## ScHSe [P-6m2]
derived from a calculation of masses (PBEsol's bands fitted to HSE06's, with spin-orbit coupling) results
limited density-of-states mass of the electrons in HSE06: 1.07 mₑ